Computed values

crystal & symmetry & functional & result \\
\hline
ordered K$_{0.5}$Na$_{0.5}$AgC$_2$N$_2$ & P2/m & GGA-PBEsol & average bond length from Na to its 6 closest atoms 2.549 Å; average bond length from K to its 6 closest atoms 2.778 Å \\
NaLi$_2$I$_3$Br$_6$ & C2/m & GGA-PBEsol & average bond length from Na to its 6 closest atoms 2.981 Å; average bond length from Li to its 6 closest atoms 2.739 Å \\
Na$_2$LaYTe$_4$ & P2/m & r²SCAN & average bond length from Na to its 6 closest atoms 3.273 Å \\